DFT results

gaseous Mn(iPr-amd)⁺, sextet, cation of: (N,N'-diisopropylacetamidinato)manganese
functional: ωB97X-D3(BJ)
centre-to-ligand Mn–N distance: 1.982 Å
angle N-Mn-N: 69 degrees

intermetallic LiPt7 (Fm-3m, #225), r2SCAN structure
functional: HSE
mean Fermi velocity vF: 6.42 ×10⁵ m/s

step in which adsorbed CH2CCHCH and adsorbed O react to give adsorbed CH2CCHC and adsorbed OH on Rh(111)
functional: rev-vdW-DF2
TS C···H distance (bond cleavage): 1.45 Å
length of the forming H-O bond in the transition state: 1.25 Å
abs(ν_imag) at the TS, rigid slab: 1683 cm^-1
q_Bader(ads) at the TS: -1.06 e
ZPE correction to the forward barrier: -0.15 eV

a-InGaZnO (In:Ga:Zn = 1:1:4), O atom (of a hydroxyl; neighbours Zn at 2.00 Å (which has 4 O), Zn at 2.03 Å (4 O), Zn at 2.08 Å (6 O); H at 1.002 Å; 1.0 Å from the defect) at interstitial H (charge +1; as a hydroxyl; nearest metals Zn at 2.4 Å, Zn at 2.4 Å, Zn at 2.5 Å, Zn at 2.7 Å and Zn at 2.8 Å)
functional: r²SCAN
remark: not checked against measurements; a learned potential made the glass; without the cell's charged background, about 0.2 eV higher per unit of positive charge; with the core hole its sign may differ
initial-state oxygen 1s core-electron binding energy minus its mean value in the film without defects: 0.25 eV
initial-state oxygen 1s core-electron binding energy minus that of the same atom without the defect: 0.55 eV

[MoO2Cl2(H2O)2] dissolved in water, distorted octahedral, singlet
functional: ωB97M-V/SMD//B3LYP-D4 with no outer waters
WBI(Mo–Cl): 0.65
Wiberg bond index for Mo–O(oxido): 1.85
Wiberg bond index (WBI) of the Mo–water bond: 0.19

one Cl atom replacing one O atom in amorphous In-Ga-Zn oxide (In:Ga:Zn atomic ratio 1:3:6), at an O site originally bonded to In at 2.12 Å, Zn at 2.15 Å, In at 2.29 Å, In at 2.41 Å, Fermi level at the conduction band minimum, against ½Cl2 and ½O2
functional: HISS
remark: a learned potential made the glass; not checked against measurements; one site in one model; includes a lasting rearrangement of the glass
defect formation energy E^f[X^q] for q = +1: 0.91 eV

pseudomorphic Ag/Re(0001), 2 monolayers
functional: r²SCAN+rVV10
work function: 4.62 eV
shortest interfacial bond length to substrate Re: 2.91 Å
atoms-in-molecules (AIM) charge per atom of the first layer: -0.03 e
magnitude of the Hirshfeld spin moment per top-layer atom: 0.00 μB
d-band center (εd) of the topmost layer relative to EF: -4.55 eV

wurtzite Al0.67Sc0.33N with La on 8.33% of the cation sites, (0001) film at +3% biaxial strain, one quasi-random Al28Sc16La4N48 cell, single domain
functional: LDA
remark: the same calculation in r2SCAN+rVV10 missed its lab check
substrate-clamped piezoelectric constant d33,f in the out-of-plane direction: 22.03 pm/V

the reaction PH2* → PH* + H* on Si-terminated hexagonal MoSi2(10-11)
functional: harmonic transition-state theory on RPBE//rev-vdW-DF2
remark: the saddle is mainly another motion than the bond's breaking
log10 of the reverse reaction rate per site in s⁻¹ at unit coverages and 300 °C: 7.3

Fd-3m silicon host with tellurium impurities at 3.12% occupancy of the Si site (1.5×10²¹ cm⁻³), periodic array of neutral dopants, at the undoped r2SCAN lattice, no spin-orbit coupling
functional: r²SCAN
remark: not checked against measurements
Fermi energy EF above the conduction-band minimum (CBM): 0.526 eV

the gas-phase silylation Nb((CH3)3CN)(N(CH3)2)3 + Si2H6 → Nb((CH3)3CN)(N(CH3)2)2(SiH3) + SiH3N(CH3)2
functional: transition-state theory with Eckart tunneling on PBE0-D3(BJ)//ωB97X-D3(BJ)
remark: not checked against measurements
common logarithm of the high-pressure limiting rate coefficient in cm³ molecule⁻¹ s⁻¹ at 100 °C: -22.5
common logarithm of the high-pressure limiting rate coefficient in cm³ molecule⁻¹ s⁻¹ at 200 °C: -21.1
common logarithm of the high-pressure limiting rate coefficient in cm³ molecule⁻¹ s⁻¹ at 300 °C: -20.2
common logarithm of the high-pressure limiting rate coefficient in cm³ molecule⁻¹ s⁻¹ at 400 °C: -19.5

monoclinic diarsenic triselenide (P2_1/c, #14), Ga replacing As, on the 4e site with 3 Se neighbours at a mean 2.42 Å
functional: HSE
d_min(Ga–Se), q = 0: 2.39 Å
Ga displacement from the ideal lattice site, charge state 0: 0.55 Å

CHCH(C)O* on Mo(111)
functional: rev-vdW-DF2
d(C_ads–Mo_surf), shortest: 2.11 Å
d(O_ads–Mo_surf), shortest: 2.09 Å
maximum C–C bond distance in the adsorbate: 1.52 Å
maximum C-H bond length within the adsorbate: 1.11 Å
d_C–O of the adsorbed species: 1.54 Å

diamond cubic elemental silicon (Fd-3m, #227), Cr on a lattice site, charge 0, spin 1, about Td symmetry, nucleus: Si with 3 Si at 2.35 Å and 1 Cr at 2.44 Å, 2.44 Å from the atom with the most spin, mean of 4 alike
functional: HSE
remark: may be spin-contaminated; the isotropic part lacks core polarization
isotropic part of the ²⁹Si hyperfine tensor: 89.8 MHz
anisotropic part b of the silicon-29 hyperfine interaction (where A∥ = a + 2b): 12.4 MHz

clean GaSb(110), surface Ga atom (bonded to 3 Sb; 0.8 Å below the surface's top heavy atom; one of 6 alike)
functional: r²SCAN ΔSCF on r²SCAN+rVV10 geometries
remark: its calibration, in a metal, may not carry over; less sure, as electrons probably drifted into a level that the hole pulls down
Ga 2p3/2 binding energy (referenced to the vacuum level, calibrated to one measured line): 1121.76 eV

the reaction Ir(CH2CHCH2)* → Ir(CH2CHCH)* + H* on Ir(111)
functional: rev-vdW-DF2
TS C···H distance (bond cleavage): 1.45 Å
abs(ν_imag) at the TS, rigid slab: 618 cm^-1
q_Bader(ads) at the TS: 0.10 e
ZPE correction to the forward barrier: -0.14 eV

Y- and Nb-codoped o-HfO2 (Pca2₁), Y at 12.5% and Nb at 12.5% of the cation sublattice, stress-free, one quasi-random Hf24Y4Nb4O64 cell
functional: r²SCAN+rVV10
mean Bader charge on Y atoms: 2.25 e
mean Bader charge on Hf atoms: 2.73 e
mean Bader charge on Nb atoms: 2.88 e
mean Bader charge on O atoms: -1.34 e

4H-carborundum (P6_3mc, #186), Fe replacing C, 4H polytype, quasi-cubic (k) C site, neutral, Fe relaxed off the site, like an interstitial beside a vacancy, 1e20 defects/cm³, averaged over directions
functional: HSE06 (partly with r²SCAN force constants) + T-matrix and Boltzmann transport
remark: the same calculation in r2SCAN missed its lab check; from a small supercell, whose images affect the defect strongly
κL (300 K, defect mass perturbation only): 252 W/(m K)
phonon thermal conductivity at 300 K with defect-induced force-constant changes but no mass difference: 207 W/(m K)

amorphous-phase MgSiO3, reaction Mg-O + H2O → Mg-OH + H-O of one molecule with one Mg-O bond, at one 1.91 Å bond picked for a low transition state, with the attacked Mg bonded to 5 O, and the leaving O to 1 Si and 2 Mg at angles of 88° and 170° to the bond, before the molecule comes
functional: r²SCAN+rVV10
remark: a learned potential made the glass
QTAIM charge of the attacked Mg center: 1.72 e
Bader charge of the leaving oxygen: -1.64 e

bare wurtzite ZnO(10-10), ordered monolayer of the phosphonic acid C18H39O3P (R-PO(OH)2 → RPO3H* + H*, R = octadecyl, H* on a surface anion), 2.98 molecules per nm², 1 per cell
functional: r²SCAN+rVV10 on rev-vdW-DF2 geometries
remark: this kind of calculation missed its lab check; such changes were mostly too negative
Φ_coated − Φ_uncoated (step in E_vac at zero band bending): -0.48 eV

pristine Au(111), ordered monolayer of the carboxylic acid C13H26O2 (R-COOH → RCOO* + ½ H2, R = dodecyl), 4.58 molecules per nm², 1 per cell
functional: rev-vdW-DF2
remark: this kind of calculation missed its lab check; without the herringbone reconstruction
molecular layer thickness, taken as the vertical distance from the uncoated surface's top atom to the layer's top atom, H not counted: 15.1 Å

Co(cyclo[CCHCHCHCH])(CO)2 adsorbed on Al/Co-terminated CoAl(110)
functional: rev-vdW-DF2
net adsorbate charge (Bader partitioning of the electron density): -1.45 e
ΔΦ upon adsorption (1 adsorbate per 1.6 nm²): -0.15 eV
highest harmonic vibrational frequency of the adsorbate: 3147 cm^-1

amorphous Si3N4 with 4.3 NH2 and 4.3 NH per 100 Å² of surface, tricarbonyl(trimethylenemethane)ruthenium adsorbed on a full inhibitor layer of hexafluoroacetylacetone (enol) (bound by Hhfac + NH2* → C5HO2F6* + NH3; 1.7 per nm²), less one molecule per cell,, 1.16 nm² cell
functional: optB88-vdW//r²SCAN+rVV10
remark: not checked against measurements; one patch of a glass that a learned potential made; the slab has a lower form
energy of molecular adsorption, with negative values meaning bound: -0.94 eV

aluminum and tantalum co-doped tetragonal-phase ZrO2 (P42/nmc), at 6.25% and 6.25% of cation sites, respectively, stress-free, one quasi-random Zr28Al2Ta2O64 cell
functional: GGA-PBEsol
remark: the same calculation in r2SCAN+rVV10 missed its lab check; the tetragonal cell is distorted, and is tetragonal only on average; the cell is held, and may deform if free; functionals disagree widely
direction-averaged clamped-strain static permittivity: 99.0
smallest principal value of εr^S (static): 19.2
middle principal static relative permittivity at fixed strain: 54.4
maximum principal static dielectric constant, strain-clamped: 223.3